1. Ga2Al4P3As3 (Pm), -1% biaxial strain in the (001) plane: r2SCAN calculated VBM–CBM gap 1.52 eV
2. MnFe2PtPd2 (P4mm): HSE03 calculated VBM–CBM gap 0.00 eV
3. Hg<sub>2</sub>SnSiAs<sub>4</sub> (Ama2, orthorhombic): optB88-vdW calculated VBM–CBM gap 0.00 eV
4. PbSi4C7 (Amm2): LDA calculated VBM–CBM gap 0.00 eV
5. C<sub>5</sub>H<sub>5</sub>NTe<sub>3</sub> (P-1, triclinic): HSE06+D3(BJ) calculated VBM–CBM gap 0.65 eV
6. Cu<sub>3</sub>AuS<sub>2</sub> (R32, rhombohedral), +4.5% uniaxial strain along [0001], other dimensions held: GW (G0W0 from r2SCAN) (remark: doubtful: the step to a band edge, which was taken from another method's bands, may not hold here) calculated VBM–CBM gap 1.64 eV
7. Li<sub>2</sub>ThBi<sub>2</sub> (P-3m1, trigonal), at 2 GPa: HSE06 calculated VBM–CBM gap 0.59 eV
8. Na<sub>3</sub>SeO<sub>4</sub>F (I4/mcm, tetragonal): HSE06@PBE calculated VBM–CBM gap 5.65 eV
9. BaTa<sub>7</sub>O<sub>9</sub> (P4/mmm, tetragonal): BEEF-vdW calculated VBM–CBM gap 0.00 eV
10. Ga<sub>4</sub>Al<sub>2</sub>N<sub>3</sub>AsP<sub>2</sub> (R3, rhombohedral), +0.8% biaxial strain in the (0001) plane: PBEsol calculated VBM–CBM gap 0.00 eV
11. Mg<sub>2</sub>AgF<sub>5</sub> (Cmcm, orthorhombic), +1% biaxial strain in the (001) plane: HSE06 calculated VBM–CBM gap 4.33 eV
12. SnGeSeTe (R3m, rhombohedral): optB86b-vdW (remark: doubtful: the k-points may have missed a band edge, or a crossing of bands) calculated VBM–CBM gap 0.25 eV
13. TiTa<sub>2</sub>SnS<sub>8</sub> (P2/m, monoclinic), on the lattice of TiTa2VS8: rVV10 calculated VBM–CBM gap 0.00 eV
14. Mg3Pt2Cd2 (R-3m): HSE06 calculated VBM–CBM gap 0.00 eV
15. ordered Cs<sub>0.5</sub>K<sub>2.5</sub>P (P3m1, trigonal): r2SCAN calculated VBM–CBM gap 0.49 eV
16. Ti3Sn2S3Se7 (P3m1), on the lattice of Hf3Sn2S3Se7: MS0 calculated VBM–CBM gap 0.54 eV